| Formula | Space group | System | Theory | Remark | Result |
|---|---|---|---|---|---|
| Ni3Pt2 | I4/mmm | - | r²SCAN + SOC | - | orbital moments (spins along c, Pt) 0.059 μB; orbital moments (spins along a, Pt) 0.077 μB |
| dysprosium oxide (Dy2O3) | Ia-3 | C dopant on a Dy site, crystallographic site 24d, x/a = 0.28, y/b = 0, z/c = 0.25 | r²SCAN with HSE06 band edges | further charges may be stable | zero phonon line (hole capture at charge -3) 5.01 eV; relaxation energy (hole capture at charge -3) 1.38 eV; mean phonon energy (hole capture at charge -3) 56 meV; lower bound on the Huang Rhys factor (hole capture at charge -3) 24.7; classical barrier to nonradiative capture (hole capture at charge -3) 2.39 eV; emission peak if radiative (hole capture at charge -3) 3.63 eV |
| Zr3Co2Ir | Cmmm | - | r²SCAN + SOC | - | magnetic anisotropy constant 1.65 MJ/m³; magnetic anisotropy energy 0.53 meV per magnetic atom; magnetic anisotropy field 13 T; magnetic hardness parameter 4.55; bound on the energy product 20 kJ/m³ |
| BeSeO3·H2O | P2_12_12_1 | at 300 K | r2SCAN meta-GGA | - | lattice thermal conductivity 2.5 W/(m K); isotopically pure lattice thermal conductivity 2.6 W/(m K); lattice thermal conductivity in 100 nm grains 2.1 W/(m K); lattice thermal diffusivity 1.1 mm²/s; heat capacity weighted anharmonic linewidth percent of frequency 2.4 |
| BaCu2O2 | I41/amd | holes | HSE06 + SOC | - | Seebeck coefficient at 300 K (doping 1e+18 per cm³) 579 μV/K; Seebeck coefficient at 300 K (doping 1e+19 per cm³) 382 μV/K; Seebeck coefficient at 300 K (doping 1e+20 per cm³) 198 μV/K; Seebeck coefficient at 300 K (doping 1e+21 per cm³) 67 μV/K |
| Hg2PaSe6Tl3 | C2/m | - | r²SCAN+rVV10 | - | field gradient Vzz (Hg) -45.3 ×10²¹ V/m²; field gradient's asymmetry (Hg) 0.01; quadrupole coupling size (Hg) 424 MHz; highest NQR line (Hg) 212 MHz; field gradient's asymmetry (Pa) 0.23 |
| rhombohedral SrSn2As2(0001)/tetragonal PdSe(110) interface | - | - | r²SCAN+rVV10 | - | shortest distance across 2.88 Å; interface dipole -1.82 eV |
| Ba2Ir3O12Pd | R-3m | - | r2SCAN meta-GGA | - | quadrupole coupling size (Ir) 547 MHz; highest NQR line (Ir) 290 MHz |
| Cu2HfS4Zn | I-42m | - | r2SCAN meta-GGA | - | rms displacement at 298 K (S, c) 0.104 Å; rms displacement at 298 K (S, perpendicular to c) 0.110 Å |
| AlAu2BaZn | I-4m2 | - | r2SCAN meta-GGA | - | field gradient Vzz (Au) 9.76 ×10²¹ V/m²; field gradient's asymmetry (Au) 0.63 |
| AuCu2GeSe4 | I-42m | 197Au nuclear gamma resonance (NGR) spectrum | r2SCAN meta-GGA | - | quadrupole splitting (Au) 0.80 mm/s; field gradient Vzz (Au) 7.56 ×10²¹ V/m²; field gradient's asymmetry (Au) 0.00 |
| Au2CaPd6 | P4_2/mnm | - | r2SCAN meta-GGA | - | quadrupole coupling size (Au) 108 MHz; highest NQR line (Au) 54.7 MHz |